Simulation summary

We ran r2SCAN meta-GGA on Ti-doped Σ5 (001) twist grain boundary in fcc Cu (one solute per 0.64 nm² of boundary area) (remark: not checked against measurements) and found that its free surface segregation energy E_seg (bulk Cu substitutional reference, as-cleaved solute site, exothermic negative) is 0.24 eV.
We ran r2SCAN meta-GGA on zinc segregated at the Cu(111)∥Ru(0001) coincidence interface (one solute per 0.72 nm² of interface, lattice-matched at 13:12 surface cells with a 16.1° twist, mismatch strain of -2.7% and -2.7% taken up by Ru) (remark: not checked against measurements; an idealized interface, with no sites tried inside the Ru; the conductor would break within itself first) and found that its E_seg^FS, solute from a bulk substitutional site in Cu to the Cu fracture surface (negative = binding) is -0.24 eV.
We ran r2SCAN meta-GGA on Mn at the coincidence interface of Cu(111) with C-terminated 3C-SiC(-1-1-1) (one solute atom per 0.72 nm², matched at 13:9 surface cells, rotated by 13.9°, SiC strained by -1.4% and -1.4%) (remark: not checked against measurements; an idealized interface, with no sites tried inside the SiC) and found that its E_seg^FS, solute from a bulk substitutional site in Cu to the Cu fracture surface (negative = binding) is -0.12 eV.
When interfacial Cl in the coincidence cell of Cu(111) on Ta-terminated trigonal Ta2N(0001) (interfacial solute density of one atom per 0.72 nm², 13:9 surface cells in coincidence at 13.9°, Ta2N side strained by -1.2% and -1.2%) is calculated with r2SCAN meta-GGA (remark: not checked against measurements; an idealized interface, with no sites tried inside the Ta2N; the conductor would break within itself first), the free-surface segregation energy of a solute from a substitutional site in bulk Cu to the Ta2N fracture surface (negative if bound) is -5.15 eV.